Simulation summary

We ran HSE06 on TiZr2O6 (space group Fddd, #70) and found that its computed minimum direct band gap is 4.52 eV. We ran r2SCAN on CaMgRh2O5 (space group P21/m) and found that its E_form is -1.90 eV/atom. When SnPb3Rb4 (space group I-4, #82) is calculated with r2SCAN+rVV10, the volume per atom is 42.1 Å³/atom. We ran AFQMC on cohesion (against r2SCAN) on ZnMg3O4 (space group Pm-3m, #221) and found that its cohesive energy correction ΔE_coh from AFQMC is -0.05 eV/atom. We ran r2SCAN on W3C2 (space group Pnma, #62) and found that its computed band gap is 0.00 eV. We ran r2SCAN on AuMn3Zr2 (space group P63/mmc, #194) and found that its rigidity modulus is 78 GPa and its E is 190 GPa. We ran HSE06 on Fe6La4O15 (space group Cm, #8) and found that its magnetization M is 0.00 μ_B/atom. When MnIrGe (space group P-62m) is calculated with r2SCAN+rVV10, the computed band gap is 0.00 eV. When Zn2K2O3 (space group P42/mbc, #135) (no spin) is calculated with r2SCAN, the ρ is 2.47 g/cm³ and the cohesive energy of the solid is 3.22 eV/atom. When CsBI4 (space group Pnma) is calculated with r2SCAN, the volume per atom is 43.9 Å³/atom. We ran r2SCAN+rVV10 on ZnBe2S3 (space group I-4m2) and found that its magnetization M is 0.00 μ_B/atom. When LiAl(SO3)2·10H2O (space group P1) is calculated with HSE06, the computed band gap is 6.29 eV.